Computed values

We ran HSE12s on orthorhombic LiCuS (No. 63) and found that its maximum zone-centre phonon frequency ω_max of the modelled cell is 362.4 1/cm. When monoclinic Ca2Al3InO8 (No. 6) is calculated with r2SCAN, the maximum zone-centre phonon frequency ω_max of the modelled cell is 753.9 1/cm and the enthalpy of mixing ΔH_mix from the P21/m end members CaAl2O4 and CaIn2O4 is 51.26 meV per atom. We ran r2SCAN on rhombohedral RbK2ScCl6 (No. 148) and found that its maximum zone-centre phonon frequency ω_max of the modelled cell is 281.8 1/cm and its enthalpy of mixing ΔH_mix from the R-3 end members K3ScCl6 and Rb3ScCl6 is 8.916 meV per atom. We ran r2SCAN on SrAlGaB2O7 (R3) and found that its maximum zone-centre phonon frequency ω_max of the modelled cell is 1286 1/cm. We ran r2SCAN on Fr3Cs2HBr4 (C2/m) and found that its maximum zone-centre phonon frequency ω_max of the modelled cell is 438.6 1/cm. We ran r2SCAN+D3(BJ) on monoclinic Bi2OSeCl2 (No. 8) (remark: doubtful: the result may have an error that comes from the set-up or the analysis) and found that its maximum zone-centre phonon frequency ω_max of the modelled cell is 399.6 1/cm. We ran LDA on orthorhombic ordered Sc0.75Al0.25N (No. 38) and found that its maximum zone-centre phonon frequency ω_max of the modelled cell is 728.3 1/cm. We ran MACE-MPA-0 (machine-learned potential) on monoclinic KCP (No. 9) and found that its maximum zone-centre phonon frequency ω_max of the modelled cell is 1104 1/cm.